{"formula": "CH* → C* + H* on I-precovered Rh(111) (6.0 I atoms/nm²)", "case": "surface cell area 1.01 nm²", "xc": "harmonic transition-state theory on RPBE//rev-vdW-DF2", "log10 of the forward rate constant in s⁻¹ (200 °C)": -0.7, "log10 of the forward rate constant in s⁻¹ (300 °C)": 1.8, "log10 of the forward rate constant in s⁻¹ (400 °C)": 3.5, "log10 of the backward rate constant in s⁻¹ (300 °C, per site at unit coverages)": 7.6}
{"formula": "*SiHI → *SiH + *I over Mo(321)", "xc": "harmonic transition-state theory on r2SCAN+rVV10//rev-vdW-DF2", "remark": "the same calculation in rev-vdW-DF2 missed its lab check on barriers; the saddle is mainly another motion than the bond's breaking", "log10 of the forward rate constant in s⁻¹ (200 °C)": 10.6, "log10 of the forward rate constant in s⁻¹ (300 °C)": 10.9, "log10 of the forward rate constant in s⁻¹ (400 °C)": 11.1, "log10 of the backward rate constant in s⁻¹ (300 °C, per site at unit coverages)": -8.5}
{"formula": "conversion of *cyclo[C(CH2CH3)CHCH(O)CHCH] to *EtCp and *O on the (10-11) facet of Ru", "xc": "harmonic transition-state theory on optB88-vdW//rev-vdW-DF2", "remark": "the same calculation in rev-vdW-DF2 missed its lab check on barriers", "log10 of the forward rate constant in s⁻¹ (200 °C)": 8.3, "log10 of the forward rate constant in s⁻¹ (300 °C)": 9.3, "log10 of the forward rate constant in s⁻¹ (400 °C)": 9.9, "log10 of the backward rate constant in s⁻¹ (300 °C, per site at unit coverages)": -1.3}
{"formula": "*HCO → *CO + *H over Co(0001)", "xc": "harmonic transition-state theory on RPBE//rev-vdW-DF2", "remark": "the saddle is mainly another motion than the bond's breaking", "log10 of the forward rate constant in s⁻¹ (200 °C)": 12.0, "log10 of the forward rate constant in s⁻¹ (300 °C)": 12.3, "log10 of the forward rate constant in s⁻¹ (400 °C)": 12.5, "log10 of the backward rate constant in s⁻¹ (300 °C, per site at unit coverages)": 0.3}
{"formula": "reaction CuI* + BH2* → Cu* + BH2I* on Cu(111)", "xc": "harmonic transition-state theory on optB88-vdW//rev-vdW-DF2", "remark": "the same calculation in rev-vdW-DF2 missed its lab check on barriers; no saddle was found on the path; a reactant or product has no intact minimum", "log10 of the forward rate constant in s⁻¹ (200 °C, per site at unit coverages)": 10.1, "log10 of the forward rate constant in s⁻¹ (300 °C, per site at unit coverages)": 10.7, "log10 of the forward rate constant in s⁻¹ (400 °C, per site at unit coverages)": 11.1}
{"formula": "PH2* dissociation to PH* + H* over the Ru/Si-terminated CsCl-type RuSi(110) slab", "xc": "harmonic transition-state theory on r2SCAN+rVV10//rev-vdW-DF2", "remark": "the same calculation in rev-vdW-DF2 missed its lab check on barriers", "log10 of the forward rate constant in s⁻¹ (200 °C)": 6.1, "log10 of the forward rate constant in s⁻¹ (300 °C)": 7.3, "log10 of the forward rate constant in s⁻¹ (400 °C)": 8.2, "log10 of the backward rate constant in s⁻¹ (300 °C, per site at unit coverages)": 8.6}
{"formula": "dissociation of surface-bound cyclo[CH2CH2CH2CH2CH2] into cyclo[CH2CH2CH2CH2CH]* and H* on CoSi2(111) terminated by Si", "xc": "harmonic transition-state theory on r2SCAN+rVV10//rev-vdW-DF2", "remark": "the same calculation in rev-vdW-DF2 missed its lab check on barriers", "log10 of the forward rate constant in s⁻¹ (200 °C)": 3.4, "log10 of the forward rate constant in s⁻¹ (300 °C)": 4.8, "log10 of the forward rate constant in s⁻¹ (400 °C)": 5.9, "log10 of the backward rate constant in s⁻¹ (300 °C, per site at unit coverages)": 2.0, "log10 of the reaction probability per collision from the gas (300 °C)": -7.6}
{"formula": "the reaction Ta(NH)F* → TaF* + NH* on N-terminated ε-TaN(10-11)", "xc": "harmonic transition-state theory on RPBE//rev-vdW-DF2", "remark": "the saddle has no imaginary mode on a rigid slab", "log10 of the forward rate constant in s⁻¹ (200 °C)": 3.4, "log10 of the forward rate constant in s⁻¹ (300 °C)": 5.0, "log10 of the forward rate constant in s⁻¹ (400 °C)": 6.1, "log10 of the backward rate constant in s⁻¹ (300 °C, per site at unit coverages)": 7.3}
{"formula": "HCHO* → HCO* + H* on the Si-terminated tetragonal MoSi2(112) surface", "xc": "harmonic transition-state theory on RPBE//rev-vdW-DF2", "log10 of the forward rate constant in s⁻¹ (200 °C)": 1.0, "log10 of the forward rate constant in s⁻¹ (300 °C)": 3.1, "log10 of the forward rate constant in s⁻¹ (400 °C)": 4.6, "log10 of the backward rate constant in s⁻¹ (300 °C, per site at unit coverages)": 4.8, "log10 of the reaction probability per collision from the gas (300 °C)": -4.6}
{"formula": "elementary step CHNH* → CNH* + H* on the Al-terminated (110) surface of γ-TiAl", "xc": "harmonic transition-state theory on optB88-vdW//rev-vdW-DF2", "remark": "the same calculation in rev-vdW-DF2 missed its lab check on barriers", "log10 of the forward rate constant in s⁻¹ (200 °C)": 11.2, "log10 of the forward rate constant in s⁻¹ (300 °C)": 11.6, "log10 of the forward rate constant in s⁻¹ (400 °C)": 11.9, "log10 of the backward rate constant in s⁻¹ (300 °C, per site at unit coverages)": 7.6}
{"formula": "conversion of adsorbed Ta(CH3)3Cl2 and adsorbed AlH3 into adsorbed Ta(CH3)3Cl and adsorbed AlH3Cl on Al-terminated Al3Ta(110)", "xc": "harmonic transition-state theory on r2SCAN+rVV10//rev-vdW-DF2", "remark": "the same calculation in rev-vdW-DF2 missed its lab check on barriers; an adsorbed state has a lower form, perhaps behind a barrier; a lower path, on which other bonds change too, may exist", "log10 of the forward rate constant in s⁻¹ (200 °C, per site at unit coverages)": 0.8, "log10 of the forward rate constant in s⁻¹ (300 °C, per site at unit coverages)": 2.8, "log10 of the forward rate constant in s⁻¹ (400 °C, per site at unit coverages)": 4.1}
{"formula": "dissociation of Mo(NH2)F5* into MoF5* and NH2* on Mo/N-terminated β-Mo2N(001)", "xc": "harmonic transition-state theory on RPBE//rev-vdW-DF2", "log10 of the forward rate constant in s⁻¹ (200 °C)": 3.8, "log10 of the forward rate constant in s⁻¹ (300 °C)": 5.2, "log10 of the forward rate constant in s⁻¹ (400 °C)": 6.2, "log10 of the backward rate constant in s⁻¹ (300 °C, per site at unit coverages)": -7.3}
{"formula": "CHCHCHCHCH + O → CHCHCHCHC + OH reaction with all species adsorbed on Ir(111)", "xc": "harmonic transition-state theory on RPBE//rev-vdW-DF2", "log10 of the forward rate constant in s⁻¹ (200 °C, per site at unit coverages)": -0.4, "log10 of the forward rate constant in s⁻¹ (300 °C, per site at unit coverages)": 2.0, "log10 of the forward rate constant in s⁻¹ (400 °C, per site at unit coverages)": 3.7, "log10 of the backward rate constant in s⁻¹ (300 °C, per site at unit coverages)": 1.3}
{"formula": "HCHO_ad → HCO_ad + H_ad on the (010) facet of ScSi terminated by both Sc and Si (axis lengths c < a < b)", "xc": "harmonic transition-state theory on RPBE//rev-vdW-DF2", "log10 of the forward rate constant in s⁻¹ (200 °C)": 3.7, "log10 of the forward rate constant in s⁻¹ (300 °C)": 5.4, "log10 of the forward rate constant in s⁻¹ (400 °C)": 6.6, "log10 of the reaction probability per collision from the gas (300 °C)": 0.0}
{"formula": "SiBr2I* → SiBrI* + Br* on the Si-terminated tetragonal WSi2(112) surface", "xc": "harmonic transition-state theory on rev-vdW-DF2", "remark": "this method missed its lab check on barriers; the saddle is mainly another motion than the bond's breaking", "log10 of the forward rate constant in s⁻¹ (200 °C)": 11.7, "log10 of the forward rate constant in s⁻¹ (300 °C)": 11.8, "log10 of the forward rate constant in s⁻¹ (400 °C)": 11.8, "log10 of the backward rate constant in s⁻¹ (300 °C, per site at unit coverages)": 7.0}
{"formula": "loss of one I atom from adsorbed AlH(CH3)I to the surface, forming AlH(CH3)* and I*, on Al-terminated Al3Ti(110)", "xc": "harmonic transition-state theory on rev-vdW-DF2", "remark": "this method missed its lab check on barriers", "log10 of the forward rate constant in s⁻¹ (200 °C)": 11.3, "log10 of the forward rate constant in s⁻¹ (300 °C)": 11.4, "log10 of the forward rate constant in s⁻¹ (400 °C)": 11.5, "log10 of the backward rate constant in s⁻¹ (300 °C, per site at unit coverages)": 11.9, "log10 of the reaction probability per collision from the gas (300 °C)": 0.0}